Computed values

At the DFT (r2SCAN) level, La2PdPt3Ga4 in P-4m2 shows an absorption of a small sphere in water (400 to 700 nm) of 24 μm²/μm³ and an absorption of a small sphere in water (700 to 1350 nm) of 5.8 μm²/μm³.
At the DFT (r2SCAN) level, SmNiIn in P-62m shows an absorption of a small sphere in water (400 to 700 nm) of 15 μm²/μm³ and an absorption of a small sphere in water (700 to 1350 nm) of 6.0 μm²/μm³.
According to DFT (r2SCAN), TmAgPb in P-62m has an absorption of a small sphere in water (400 to 700 nm) of 11 μm²/μm³ and an absorption of a small sphere in water (700 to 1350 nm) of 3.6 μm²/μm³.
According to DFT (r2SCAN), Ca2Au3 in Cmcm has an absorption of a small sphere in water (400 to 700 nm) of 26 μm²/μm³ and an absorption of a small sphere in water (700 to 1350 nm) of 11 μm²/μm³.
At the DFT (r2SCAN) level, HfTi5C3 in C2/m shows an absorption of a small sphere in water (400 to 700 nm) of 14 μm²/μm³ and an absorption of a small sphere in water (700 to 1350 nm) of 7.5 μm²/μm³.
At the DFT (r2SCAN) level, Ti4NbB6 in Cmmm shows an absorption of a small sphere in water (400 to 700 nm) of 13 μm²/μm³ and an absorption of a small sphere in water (700 to 1350 nm) of 5.0 μm²/μm³.
At the DFT (r2SCAN) level, SrAuAl4Ge2 in R-3m shows an absorption of a small sphere in water (400 to 700 nm) of 8.8 μm²/μm³ and an absorption of a small sphere in water (700 to 1350 nm) of 6.6 μm²/μm³.
At the DFT (r2SCAN) level, La6ON5 in C2/m shows an absorption of a small sphere in water (400 to 700 nm) of 8.8 μm²/μm³ and an absorption of a small sphere in water (700 to 1350 nm) of 16 μm²/μm³.
According to DFT (r2SCAN), Sc5RuIr4 in P4/mmm has an absorption of a small sphere in water (400 to 700 nm) of 21 μm²/μm³ and an absorption of a small sphere in water (700 to 1350 nm) of 3.7 μm²/μm³.
According to DFT (r2SCAN), RhIr5Ga6 in Cmmm has an absorption of a small sphere in water (400 to 700 nm) of 14 μm²/μm³ and an absorption of a small sphere in water (700 to 1350 nm) of 6.4 μm²/μm³.
At the DFT (r2SCAN) level, SrHfZn4 in P6/mmm shows an absorption of a small sphere in water (400 to 700 nm) of 18 μm²/μm³ and an absorption of a small sphere in water (700 to 1350 nm) of 5.8 μm²/μm³.
At the DFT (r2SCAN) level, La2Pt3Au4 in Fmmm shows an absorption of a small sphere in water (400 to 700 nm) of 16 μm²/μm³ and an absorption of a small sphere in water (700 to 1350 nm) of 4.2 μm²/μm³.
At the DFT (r2SCAN) level, Zr3As2P in P-3m1 shows an absorption of a small sphere in water (400 to 700 nm) of 18 μm²/μm³ and an absorption of a small sphere in water (700 to 1350 nm) of 9.6 μm²/μm³.
At the DFT (r2SCAN) level, Ta5Fe4Ru in P4/mmm shows an absorption of a small sphere in water (400 to 700 nm) of 10 μm²/μm³ and an absorption of a small sphere in water (700 to 1350 nm) of 4.6 μm²/μm³.
According to DFT (r2SCAN), tricopper silicide in Cmmm has an absorption of a small sphere in water (400 to 700 nm) of 15 μm²/μm³ and an absorption of a small sphere in water (700 to 1350 nm) of 4.0 μm²/μm³.
At the DFT (r2SCAN) level, YSc2MgC in P4/mmm shows an absorption of a small sphere in water (400 to 700 nm) of 17 μm²/μm³ and an absorption of a small sphere in water (700 to 1350 nm) of 5.9 μm²/μm³.